O vacancy decorated with 2 F near the interface of amorphous SiO₂ on amorphous InGaZnO₄ (model no. 2), depth in a-InGaZnO₄ = 3.2 Å, relative to interface 1 / DFT-r2SCAN (remark: one site in one model; shallow levels aren't counted; includes a wider rearrangement of the stack) / lowest-formation-energy charge state across the whole amorphous InGaZnO₄ band gap: 0.00 e
interstitial H near the interface of amorphous Al2O3 on amorphous InGaZnO4, 5.2 Å into the amorphous Al2O3 from interface 2, bonded to 1 O at charge +1, bonded to 1 Al at charge -1 / DFT-r2SCAN (remark: one site in one model; shallow levels aren't counted) / lowest-formation-energy charge state across the whole amorphous InGaZnO₄ band gap: 1 e
near-interface oxygen vacancy in a-HfO₂/a-InGaZnO₄, layer: amorphous HfO₂, distance from interface 1: 3.1 Å, bonded atoms: 3 Hf / DFT-HSE06 (remark: one site in one model; shallow levels aren't counted; a nearby site is lower; a lower state of another sort isn't counted; a lower structure may be missing) / lowest-formation-energy charge state across the whole amorphous InGaZnO₄ band gap: 2 e